Zn5In2Te8 (I-4m2)
functional: DFT-LDA
remark: doubtful: it includes the strain energy of another functional's geometry
formation energy: -0.25 eV/atom

tetragonal Sc-Rh-Al compound Sc3Rh2Al (P4/mmm, tetragonal)
functional: rev-vdW-DF2
remark: doubtful: it includes the strain energy of another functional's geometry
formation energy: -0.87 eV/atom

rhombohedral zinc hafnium nitride (ZnHfN2) (R-3m, rhombohedral)
functional: HSE
formation energy: -1.02 eV/atom

trigonal Zr2NbCN2 (P-3m1, trigonal)
functional: PET-OMat-S (machine-learned potential)
formation energy: -1.25 eV/atom

triclinic silver aluminum gallium selenide (Ag4AlGa3Se8) (P1, triclinic)
functional: GGA-PBEsol
formation energy: -0.45 eV/atom

tetragonal Fe-Pt-Au compound FePt2Au (P4/mmm, tetragonal)
functional: r²SCAN
formation energy: -0.20 eV/atom

monoclinic gadolinium ruthenium oxide (GdRuO4) (P21/c, monoclinic)
functional: SevenNet-l3i5 (machine-learned potential)
remark: not the ground state
formation energy: -2.00 eV/atom

TlAlPo2 (I4/mcm)
functional: SCAN+rVV10
remark: doubtful: it includes the strain energy of another functional's geometry
formation energy: -0.21 eV/atom